rSCAN predicts that B2 MnNi (shear strain of +4.5% between the [001] and [110] directions) has a DOS near EF (about ±0.2 eV) of 0.536 states/eV per atom, a spin polarisation near the Fermi level of -40.89 %, a largest local magnetic moment (spin contribution) of 3.828 μ_B, a strain energy per atom of 9.221 meV atom⁻¹ and a τ_shear of 5.294 GPa.

PBEsol predicts that monoclinic WTi2Si2Ge4 (space group No. 5) has a DOS near EF (about ±0.2 eV) of 0.302 states/eV per atom.

PBE gives monoclinic Ti2ZrHfSi4 (space group No. 6) ((001) in-plane biaxial strain of +3.6%, no out-of-plane cell relaxation) a DOS near EF (about ±0.2 eV) of 0.321 states/eV per atom, a strain energy per atom of 42.45 meV atom⁻¹ and a mean in-plane normal stress in the tension-positive convention of 10.58 GPa.

revPBE predicts that tetragonal Sc2PCl3 (space group No. 123) (+3% axial strain in the [110] direction) has a DOS near EF (about ±0.2 eV) of 0.357 states/eV per atom, a strain energy per atom of 5.859 meV atom⁻¹ and a uniaxial stress σ (positive in tension) of 2.680 GPa.

LDA gives hexagonal Ru3Re (space group No. 194) a DOS near EF (about ±0.2 eV) of 0.693 states/eV per atom.

LDA gives SbVSe4 (space group P-6m2) (-1% biaxial strain in the (0001) plane) a DOS near EF (about ±0.2 eV) of 0.459 states/eV per atom, a spin polarisation near the Fermi level of -27.07 % and a largest local magnetic moment (spin contribution) of 1.102 μ_B.

PBEsol gives hexagonal CuAu (space group No. 194) a DOS near EF (about ±0.2 eV) of 0.266 states/eV per atom.

revPBE predicts that tetragonal W2Nb (space group No. 139) has a DOS near EF (about ±0.2 eV) of 0.399 states/eV per atom and an average vF of 7.837 10⁵ m/s.

SCAN gives monoclinic ordered CoGe0.25Si0.75 (space group No. 6) (in the Pt4GeSi3 lattice) a DOS near EF (about ±0.2 eV) of 0.771 states/eV per atom.

LAK gives hexagonal SnSeTe (space group No. 186) (under 0.5 GPa) a DOS near EF (about ±0.2 eV) of 0.497 states/eV per atom.

r2SCAN predicts that hexagonal Os3LuB2 (space group No. 191) ((10-10) biaxial strain, ε = -1.6%) has a DOS near EF (about ±0.2 eV) of 0.497 states/eV per atom, a strain energy per atom of 9.924 meV atom⁻¹ and a mean in-plane normal stress in the tension-positive convention of -7.615 GPa.

PBEsol predicts that orthorhombic platinum silicide ((001) biaxial strain, ε = -2%) has a DOS near EF (about ±0.2 eV) of 0.246 states/eV per atom, a strain energy per atom of 11.21 meV atom⁻¹ and a mean in-plane normal stress in the tension-positive convention of -6.000 GPa.

PBE gives ScTaAl2 (space group Pmn21) (-1% biaxial strain in the (001) plane) a DOS near EF (about ±0.2 eV) of 0.639 states/eV per atom.

PBEsol gives Nd2CuO4-type PdLa2O4 a DOS near EF (about ±0.2 eV) of 0.274 states/eV per atom.

r2SCAN gives Ti3Sn (space group Cmcm) (+2% uniaxial strain along [010], other dimensions held) a DOS near EF (about ±0.2 eV) of 0.867 states/eV per atom, a strain energy per atom of 3.570 meV atom⁻¹ and a uniaxial stress σ (positive in tension) of 3.761 GPa.

PBE gives tetragonal SnAgLiSb2 (space group No. 115) a DOS near EF (about ±0.2 eV) of 0.167 states/eV per atom.

PBE predicts that Ba2TaSnO6 (space group P4/mmm) (remark: doubtful) has a DOS near EF (about ±0.2 eV) of 0.065 states/eV per atom.

r2SCAN predicts that orthorhombic SnCuAg2 (space group No. 31) (under 12 GPa) has a DOS near EF (about ±0.2 eV) of 0.219 states/eV per atom.

TPSS predicts that monoclinic Pt3ZrSi2Ge2 (space group No. 6) has a DOS near EF (about ±0.2 eV) of 0.490 states/eV per atom.

LDA predicts that orthorhombic Al2CoLa (space group No. 65) has a DOS near EF (about ±0.2 eV) of 0.966 states/eV per atom.

WC predicts that A15 Ta3Au (space group Pm-3n) (+1.5% biaxial strain in the (001) plane, other dimensions held) has a DOS near EF (about ±0.2 eV) of 1.423 states/eV per atom.

r2SCAN gives tetragonal NiPd2RuGe2 (space group No. 115) ((001) biaxial strain, ε = +0.5%) a DOS near EF (about ±0.2 eV) of 0.701 states/eV per atom, a strain energy per atom of 0.327 meV atom⁻¹ and a mean in-plane normal stress in the tension-positive convention of 0.814 GPa.

PBEsol predicts that Ag7Cd (space group Cmmm) has a DOS near EF (about ±0.2 eV) of 0.267 states/eV per atom.

LDA predicts that orthorhombic WTiSi4 (space group No. 22) has a DOS near EF (about ±0.2 eV) of 0.332 states/eV per atom.

rSCAN predicts that tetragonal LiInO (space group No. 123) ((110) in-plane biaxial strain of +4.5%, no out-of-plane cell relaxation) has a DOS near EF (about ±0.2 eV) of 0.148 states/eV per atom, a strain energy per atom of 30.71 meV atom⁻¹ and a mean in-plane normal stress in the tension-positive convention of 7.743 GPa.

optB88-vdW predicts that trigonal Sn2CuAu (space group No. 164) (-3% axial strain in the [0001] direction) has a DOS near EF (about ±0.2 eV) of 0.341 states/eV per atom, an average vF of 11.18 10⁵ m/s and a uniaxial stress σ (positive in tension) of -3.698 GPa.

LDA predicts that RhCo3Pt (space group R3m) (+1.6% biaxial strain in the (0001) plane) has a DOS near EF (about ±0.2 eV) of 1.391 states/eV per atom, a spin polarisation near the Fermi level of -26.90 % and a largest local magnetic moment (spin contribution) of 1.697 μ_B.

LDA gives β-AuTi3 a DOS near EF (about ±0.2 eV) of 1.006 states/eV per atom.

PBE gives BaNiOSe (space group Cmcm) (-1% uniaxial strain along [100]) a DOS near EF (about ±0.2 eV) of 0.729 states/eV per atom, a strain energy per atom of 0.624 meV atom⁻¹ and a uniaxial stress σ (positive in tension) of -0.704 GPa.

PBEsol predicts that monoclinic Zr2Hf3C4N (space group No. 8) ((100) biaxial strain, ε = -2%) has a DOS near EF (about ±0.2 eV) of 0.165 states/eV per atom and a mean in-plane normal stress in the tension-positive convention of -12.24 GPa.

PBEsol gives orthorhombic Zr3HfCN3 (space group No. 38) (-1.2% axial strain in the [001] direction) a DOS near EF (about ±0.2 eV) of 0.262 states/eV per atom, a strain energy per atom of 3.076 meV atom⁻¹ and a uniaxial stress σ (positive in tension) of -7.015 GPa.

r2SCAN gives FePtNi2 (space group Pmm2) a DOS near EF (about ±0.2 eV) of 0.834 states/eV per atom, an average vF of 3.068 10⁵ m/s, a spin polarisation near the Fermi level of -62.03 % and a largest local magnetic moment (spin contribution) of 3.314 μ_B.